the gas-phase reaction BiH2Me → BiH2 + Me
functional: PBE0-D3(BJ)
Bi-C distance to the leaving ligand in the reactant: 2.255 Å
total Wiberg-Mayer bond order to the leaving ligand: 0.98
relaxed force constant of the bond that breaks: 180 N/m
Bader charge on the leaving ligand in the reactant: -0.28 e
electronic dissociation energy to unrelaxed fragments: 253 kJ/mol

SiCl2* decomposition to SiCl* + Cl* on the Si termination of C49-TiSi2(021) in the a < c < b cell setting
functional: r²SCAN+rVV10//rev-vdW-DF2
remark: not checked against measurements
reaction energy (each species adsorbed separately): -0.73 eV

the gas-phase ion-pair formation e⁻ + AsH2(OEt) → AsH(OEt)⁺ + H⁻ + e⁻
functional: PBE0-D3(BJ)//ωB97X-D3(BJ)
remark: not checked against measurements
thermochemical threshold energy at 0 K: 10.13 eV

molybdenum cobalt boride Mo3CoB3 (Cmcm), structure optimized with r2SCAN, axes chosen so that c > b > a
functional: HSE06
ballistic conductance per area (across the (111) plane): 0.458 ×10¹⁵ S/m²